[r²SCAN+U] Sr3LaFe4O12 in Im-3m: site-resolved magnetic moment (Fe) = 3.62 μ_B, site-resolved magnetic moment (O) = 0.09 μ_B
[r²SCAN+rVV10] AmTc₂O₈ in P3̄m1: site-resolved magnetic moment (Am) = 5.61 μ_B, site-resolved magnetic moment (Tc) = 0.17 μ_B
[r²SCAN+U] Mg₂CoNb₂O₈ in C2/c: site-resolved magnetic moment (Co) = 2.61 μ_B
[r2SCAN meta-GGA] LiCm₂OsO₆ in P2₁/c: Cm magnetic moment = 6.33 μ_B, site-resolved magnetic moment (Os) = -1.31 μ_B